Simulation summary

Within PBEsol, Ti4TaC2N3 (R3m) is found to have a calculated E_g of 0.00 eV.

InSi2VO8 (I-4m2, #119) was studied in HSE06, where its calculated E_g equals 2.52 eV.